First-principles data

formula & case & functional & remark & result \\
\hline
amorphous In$_2$O$_3$ (a-In$_2$O$_3$) & O atom (bonded to 4 In; 3.28 Å from the defect) at interstitial H (charge -1; as a hydroxyl; nearest metals In at 2.5 Å, In at 2.5 Å, In at 2.6 Å, In at 2.8 Å and In at 2.8 Å) & DFT (r2SCAN) & such values missed their lab check; a learned potential made the glass; it may ionize in a larger cell; metals trap two of the electrons, and in HSE06 such forms are almost never as stable as charge +1; includes a lasting rearrangement of the glass & ¹⁷O quadrupolar coupling constant C_Q -2.22 MHz; asymmetry parameter η of the electric field gradient tensor 0.57 \\
a-InGaZnO (In:Ga:Zn = 1:1:2) & O atom (bonded to 2 In, 1 Ga and 1 Zn; 3.53 Å from the defect) at an O vacancy holding one H (charge -1; as H on metal; the missing O was bonded to 2 In and 2 Zn; nearest metals In at 1.7 Å, Zn at 1.9 Å, Zn at 2.0 Å, Zn at 2.6 Å and Zn at 3.3 Å) & HSE06 on r2SCAN geometries & such values missed their lab check; a learned potential made the glass; it may ionize in a larger cell; metals trap two of the electrons, and in HSE06 such forms are almost never as stable as charge +1; includes a lasting rearrangement of the glass & ¹⁷O quadrupolar coupling constant C_Q -3.98 MHz \\
amorphous In-Ga oxide (In:Ga = 3:1) & O atom (bonded to 4 In; 3.10 Å from the defect) at interstitial H (charge -1; as H on metal; nearest metals Ga at 1.5 Å, Ga at 3.0 Å, In at 3.0 Å, Ga at 3.1 Å and Ga at 3.2 Å) & DFT (r2SCAN) & such values missed their lab check; a learned potential made the glass; usually not the lowest form at this charge & ¹⁷O quadrupolar coupling constant C_Q 4.03 MHz; asymmetry parameter η of the electric field gradient tensor 0.47 \\
a-InGaZnO$_4$ model prepared by cooling at 270 K/ps & O atom (bonded to 1 In and 3 Zn; 2.80 Å from the defect) at an O vacancy holding two H (charge 0; as two H on metals; the missing O was bonded to 2 In and 2 Zn; nearest metals Zn at 1.8 Å, Zn at 2.0 Å, In at 2.2 Å, Ga at 3.4 Å and Ga at 3.5 Å) & HSE06 on r2SCAN geometries & such values missed their lab check; a learned potential made the glass; includes a lasting rearrangement of the glass; the sign means little, as η is near 1 & ¹⁷O quadrupolar coupling constant C_Q -1.35 MHz \\
a-InGaZnO (In:Ga:Zn = 1:4:1) & O atom (bonded to 1 In and 2 Ga at 1.84 to 2.07 Å), defect-free, quenched sample 1 & DFT (r2SCAN) & such values missed their lab check; a learned potential made the glass & ¹⁷O quadrupolar coupling constant C_Q 4.90 MHz; asymmetry parameter η of the electric field gradient tensor 0.57 \\
amorphous In-Zn oxide (In:Zn = 1:3) & O atom (bonded to 3 In and 1 Zn; to 3 In and 2 Zn without the defect; 2.62 Å from the defect) at an O vacancy (charge +2; the missing O was bonded to 3 In and 1 Zn; nearest metals In at 2.0 Å, In at 2.2 Å, In at 2.6 Å, Zn at 2.8 Å and Zn at 2.9 Å) & DFT (r2SCAN) & such values missed their lab check; a learned potential made the glass; includes a lasting rearrangement of the glass & ¹⁷O quadrupolar coupling constant C_Q 5.50 MHz; asymmetry parameter η of the electric field gradient tensor 0.36 \\
a-InGaZnO (In:Ga:Zn = 1:2:1) & O atom (bonded to 1 In, 2 Ga and 1 Zn; 2.86 Å from the defect) at interstitial H (charge -1; as a hydroxyl; nearest metals Ga at 2.5 Å, Ga at 2.6 Å, Zn at 2.6 Å, In at 2.8 Å and Ga at 2.8 Å) & DFT (r2SCAN) & such values missed their lab check; a learned potential made the glass; it may ionize in a larger cell; metals trap two of the electrons, and in HSE06 such forms are almost never as stable as charge +1 & ¹⁷O quadrupolar coupling constant C_Q 1.61 MHz; asymmetry parameter η of the electric field gradient tensor 0.57 \\
amorphous In-Ga-Zn oxide (In:Ga:Zn = 1:3:2) & O atom (bonded to 1 In and 3 Zn at 1.95 to 2.12 Å), defect-free, quenched sample 7 & LAK on r2SCAN geometries & such values missed their lab check; a learned potential made the glass; the sign means little, as η is near 1 & ¹⁷O quadrupolar coupling constant C_Q 2.11 MHz \\
a-InGaZnO (In:Ga:Zn = 2:1:2) & O atom (bonded to 2 In and 1 Ga; 3.36 Å from the defect) at an O vacancy holding one H (charge +1; as H on metal; the missing O was bonded to 3 In; nearest metals In at 2.1 Å, In at 2.1 Å, In at 2.6 Å, In at 3.3 Å and Zn at 3.5 Å) & HSE06 on r2SCAN geometries & such values missed their lab check; a learned potential made the glass; the sign means little, as η is near 1 & ¹⁷O quadrupolar coupling constant C_Q 3.68 MHz \\
a-InGaZnO (In:Ga:Zn = 1:3:6) & O atom (bonded to 1 Ga and 2 Zn; 2.81 Å from the defect) at interstitial H (charge -1; as H on metal; nearest metals Ga at 1.7 Å, Zn at 1.8 Å, Ga at 2.2 Å, Ga at 2.6 Å and In at 3.5 Å) & DFT (r2SCAN) & such values missed their lab check; a learned potential made the glass; usually not the lowest form at this charge & ¹⁷O quadrupolar coupling constant C_Q 4.31 MHz; asymmetry parameter η of the electric field gradient tensor 0.39 \\
amorphous In-Zn oxide (In:Zn = 5:1) & O atom (bonded to 3 In; to 4 In without the defect; 3.07 Å from the defect) at an O vacancy (charge +2; the missing O was bonded to 3 In; nearest metals In at 2.0 Å, In at 2.3 Å, In at 2.7 Å, In at 3.2 Å and In at 3.3 Å) & LAK on r2SCAN geometries & such values missed their lab check; a learned potential made the glass; the sign means little, as η is near 1 & ¹⁷O quadrupolar coupling constant C_Q 1.97 MHz \\
amorphous In-Ga-Zn oxide (In:Ga:Zn = 3:1:1) & O atom (bonded to 2 In and 1 Ga; 2.94 Å from the defect) at an O vacancy (charge +2; the missing O was bonded to 4 In; nearest metals In at 2.4 Å, Ga at 2.4 Å, In at 2.6 Å, In at 2.7 Å and In at 2.7 Å) & LAK on r2SCAN geometries & such values missed their lab check; a learned potential made the glass; the structure isn't a minimum in HSE06 & ¹⁷O quadrupolar coupling constant C_Q -3.16 MHz \\
amorphous Ga$_2$O$_3$ (a-Ga$_2$O$_3$) & O atom (neighbours Ga at 1.82 Å (which has 4 O), Ga at 1.91 Å (5 O), Ga at 1.93 Å (5 O); 2.64 Å from the defect) at an O vacancy (charge +2; the missing O was bonded to 3 Ga; nearest metals Ga at 2.6 Å, Ga at 2.8 Å, Ga at 2.8 Å, Ga at 3.0 Å and Ga at 3.2 Å) & LAK on r2SCAN geometries & such values missed their lab check; a learned potential made the glass & ¹⁷O quadrupolar coupling constant C_Q 4.51 MHz; asymmetry parameter η of the electric field gradient tensor 0.16 \\
a-InGaO (In:Ga = 2:1) & O atom (bonded to 3 In and 1 Ga at 1.84 to 2.37 Å), defect-free, quenched sample 1 & LAK on r2SCAN geometries & such values missed their lab check; a learned potential made the glass & ¹⁷O quadrupolar coupling constant C_Q -3.30 MHz \\
a-GaZnO (Ga:Zn = 5:1) & O atom (bonded to 3 Ga at 1.85 to 1.99 Å) (the lower in coupling of 2 such), defect-free, quenched sample 1 & LAK on r2SCAN geometries & such values missed their lab check; a learned potential made the glass & ¹⁷O quadrupolar coupling constant C_Q 5.31 MHz \\
a-InGaZnO (In:Ga:Zn = 5:1:3) & O atom (bonded to 3 In and 1 Zn at 1.93 to 2.21 Å), defect-free, quenched sample 1 & r2SCAN with semicore states & such values missed their lab check; a learned potential made the glass & ¹⁷O quadrupolar coupling constant C_Q 2.97 MHz \\